Calculated properties

Calculations on rhombohedral K3La2AsS2 [R-3m] (spin-orbit: if heavy) with linear response in r²SCAN yield an EPC constant λ (r2SCAN, SOC-corrected where applicable) of 0.17.
Calculations on cubic NiBe2 [Fd-3m] (spin-orbit: if heavy) with linear response in r²SCAN yield an EPC constant λ (r2SCAN, SOC-corrected where applicable) of 0.41.
Calculations on Ni2ZnIn [Fm-3m] (spin-orbit: if heavy) with linear response in r²SCAN yield an EPC constant λ (r2SCAN, SOC-corrected where applicable) of 0.38.
With linear response in r²SCAN, we obtain for Mo4BP3 [P63/mmc] (spin-orbit: if heavy) an EPC constant λ (r2SCAN, SOC-corrected where applicable) of 0.61.